Simulation summary

Task: estimate the r2SCAN+rVV10 result for Bi4Te3Se3 in #160.
Answer: atomic volume 32 Å³ per atom